Simulation summary

Within r²SCAN, Rb2PdH6 [Fm-3m] (at 3 GPa) (remark: without LO-TO splitting) is found to have an ω_max(Γ) of 1996 cm⁻¹.

orthorhombic zirconium molybdate (+2% strain applied along the [010] axis) was studied in r2SCAN+D3(BJ)-ATM (remark: without LO-TO splitting), where its ω_max(Γ) equals 1016 cm⁻¹.

cubic CsRbKSb [F-43m] was studied in PBEsol+D3 (remark: without LO-TO splitting), where its ω_max(Γ) equals 101 cm⁻¹.

LuScCu2O2S2 [P4mm] was studied in MACE-MPA-0 (machine-learned potential) (remark: without LO-TO splitting), where its ω_max(Γ) equals 520 cm⁻¹.

tetragonal BaMg₂Cu₂ [I4/mmm] was studied in r²SCAN (remark: without LO-TO splitting), where its ω_max(Γ) equals 244 cm⁻¹.

Within PBEsol, orthorhombic SrCaMgPAs [Cmc2₁] (P = 1 GPa) (remark: without LO-TO splitting) is found to have an ω_max(Γ) of 348 cm⁻¹.

cubic K₂RuZnC₆N₆ [Fm-3m] was studied in PBEsol (remark: without LO-TO splitting), where its ω_max(Γ) equals 2199 cm⁻¹.

Within PBEsol, orthorhombic Ba₂AgO₃ [Immm] (remark: without LO-TO splitting) is found to have an ω_max(Γ) of 489 cm⁻¹.

Within HSE06, monoclinic ordered Mg₀.₂₅Hg₀.₇₅S [C2/m] (remark: without LO-TO splitting) is found to have an ω_max(Γ) of 348 cm⁻¹.

MgDy2Co2 [Immm] (at 1.5 GPa) was studied in PET-OMat-S (machine-learned potential) (remark: without LO-TO splitting), where its ω_max(Γ) equals 277 cm⁻¹.

tetragonal Ti₄IrCu₃ [P4mm] was studied in PBEsol (remark: without LO-TO splitting), where its ω_max(Γ) equals 306 cm⁻¹.

rhombohedral ordered AlSb₀.₇₅As₀.₂₅ [R-3m] (P = 6 GPa) was studied in PET-MAD-S 1.6 (machine-learned potential) (remark: without LO-TO splitting), where its ω_max(Γ) equals 301 cm⁻¹.

rhombohedral BeCd₂Zn₅Te₈ [R3m] was studied in MACE-MPA-0 (machine-learned potential) (remark: without LO-TO splitting), where its ω_max(Γ) equals 464 cm⁻¹.

cubic ZrCoNi₄ [F-43m] (P = 2.5 GPa) was studied in HSE06 (remark: without LO-TO splitting), where its ω_max(Γ) equals 390 cm⁻¹.

Within PBEsol, monoclinic SrYScTe₄ [P2/m] (+2.4% biaxial strain parallel to (001)) (remark: without LO-TO splitting) is found to have an ω_max(Γ) of 211 cm⁻¹.

monoclinic Cs₂Al₂As₂S [C2/m] (P = 4 GPa) was studied in HSE06 (remark: without LO-TO splitting), where its ω_max(Γ) equals 459 cm⁻¹.